First-principles data

DFT (r2SCAN) predicts that Au4InSn2Bi (I4/mmm, #139) (remark: metallic, and in good metals electrons carry most of the heat) has a Pugh's ductility index (B/G) of 6.92, a longitudinal wave velocity of 2.82 km s⁻¹, a shear-wave speed c_s of 0.98 km s⁻¹, a Debye velocity of 1.12 km s⁻¹, a Debye temperature θ_D of 116 K and a minimum lattice thermal conductivity κ_min of 0.32 W/(m·K).

DFT (r2SCAN) predicts that V4Mn3Ru (Pmmm) (remark: metallic, and in good metals electrons carry most of the heat) has a Pugh's ductility index (B/G) of 1.26, a longitudinal wave velocity of 5.62 km s⁻¹, a shear-wave speed c_s of 3.49 km s⁻¹, a Debye velocity of 3.85 km s⁻¹, a Debye temperature θ_D of 482 K and a minimum lattice thermal conductivity κ_min of 1.2 W/(m·K).

r2SCAN+rVV10 predicts that C16H8Cl3Cu2N4S4Se4 (P-1, #2) (remark: metallic, and in good metals electrons carry most of the heat) has a Pugh's ductility index (B/G) of 2.54, a longitudinal wave velocity of 3.22 km s⁻¹, a shear-wave speed c_s of 1.63 km s⁻¹, a Debye velocity of 1.83 km s⁻¹, a Debye temperature θ_D of 225 K and a minimum lattice thermal conductivity κ_min of 0.61 W/(m·K).

DFT (r2SCAN) predicts that NbAs2 (C2/m, #12) has a Pugh's ductility index (B/G) of 1.38, a longitudinal wave velocity of 5.99 km s⁻¹, a shear-wave speed c_s of 3.64 km s⁻¹, a Debye velocity of 4.02 km s⁻¹, a Debye temperature θ_D of 455 K and a minimum lattice thermal conductivity κ_min of 1.1 W/(m·K).

DFT (r2SCAN) predicts that Y2AgSe (Cmcm, #63) (remark: metallic, and in good metals electrons carry most of the heat) has a Pugh's ductility index (B/G) of 2.32, a longitudinal wave velocity of 4.40 km s⁻¹, a shear-wave speed c_s of 2.30 km s⁻¹, a Debye velocity of 2.57 km s⁻¹, a Debye temperature θ_D of 264 K and a minimum lattice thermal conductivity κ_min of 0.59 W/(m·K).

DFT (r2SCAN) predicts that double perovskite Sr2TmSbO6 has a Pugh's ductility index (B/G) of 1.81, a longitudinal wave velocity of 6.23 km s⁻¹, a shear-wave speed c_s of 3.52 km s⁻¹, a Debye velocity of 3.91 km s⁻¹, a Debye temperature θ_D of 486 K and a minimum lattice thermal conductivity κ_min of 1.3 W/(m·K).

DFT (r2SCAN) predicts that LiSrN (P42/mmc, #131) has a Pugh's ductility index (B/G) of 1.98, a longitudinal wave velocity of 5.40 km s⁻¹, a shear-wave speed c_s of 2.97 km s⁻¹, a Debye velocity of 3.31 km s⁻¹, a Debye temperature θ_D of 376 K and a minimum lattice thermal conductivity κ_min of 0.92 W/(m·K).

DFT (r2SCAN) predicts that Mo5Ge3C (P63/mcm) (remark: metallic, and in good metals electrons carry most of the heat) has a Pugh's ductility index (B/G) of 2.30, a longitudinal wave velocity of 6.18 km s⁻¹, a shear-wave speed c_s of 3.24 km s⁻¹, a Debye velocity of 3.62 km s⁻¹, a Debye temperature θ_D of 448 K and a minimum lattice thermal conductivity κ_min of 1.2 W/(m·K).

DFT (r2SCAN) gives Ba2OsO6 (Fm-3m, #225) a Pugh's ductility index (B/G) of 2.43, a longitudinal wave velocity of 3.84 km s⁻¹, a shear-wave speed c_s of 1.98 km s⁻¹, a Debye velocity of 2.21 km s⁻¹, a Debye temperature θ_D of 265 K and a minimum lattice thermal conductivity κ_min of 0.70 W/(m·K).

DFT (r2SCAN) gives Ba4HfRu3O12 (R-3m, #166) a Pugh's ductility index (B/G) of 2.79, a longitudinal wave velocity of 5.20 km s⁻¹, a shear-wave speed c_s of 2.56 km s⁻¹, a Debye velocity of 2.87 km s⁻¹, a Debye temperature θ_D of 355 K and a minimum lattice thermal conductivity κ_min of 0.99 W/(m·K).

DFT (r2SCAN) gives Ag4F3 (Amm2, #38) (remark: metallic, and in good metals electrons carry most of the heat) a Pugh's ductility index (B/G) of 5.23, a longitudinal wave velocity of 3.35 km s⁻¹, a shear-wave speed c_s of 1.31 km s⁻¹, a Debye velocity of 1.48 km s⁻¹, a Debye temperature θ_D of 181 K and a minimum lattice thermal conductivity κ_min of 0.56 W/(m·K).

DFT (r2SCAN) gives BaAuIn6 (P4/mmm, #123) (remark: metallic, and in good metals electrons carry most of the heat) a Pugh's ductility index (B/G) of 2.39, a longitudinal wave velocity of 3.15 km s⁻¹, a shear-wave speed c_s of 1.63 km s⁻¹, a Debye velocity of 1.82 km s⁻¹, a Debye temperature θ_D of 180 K and a minimum lattice thermal conductivity κ_min of 0.39 W/(m·K).